Simulation summary

DFT-HSE06 run on V_O–2F complex near the Al₂O₃/cation-terminated In₀.₅Ga₀.₅As(001) interface, 0.1 Å into the In₀.₅Ga₀.₅As from interface 1, its upper cation-terminated (001) face against Al₂O₃ (remark: one site in one model; a nearby site is lower; a lower state of another sort isn't counted; not checked against measurements) finished: binding energy (positive if bound) relative to 2 separate atoms of interstitial F 4.3 Å into the amorphous Al2O3 (Fermi level at the VBM of In0.5Ga0.5As) = 1.33 eV, binding energy (positive if bound) relative to 2 separate atoms of interstitial F 4.3 Å into the amorphous Al2O3 (Fermi level at mid-gap of In0.5Ga0.5As) = 0.81 eV, binding energy (positive if bound) relative to 2 separate atoms of interstitial F 4.3 Å into the amorphous Al2O3 (Fermi level at the CBM of In0.5Ga0.5As) = 0.29 eV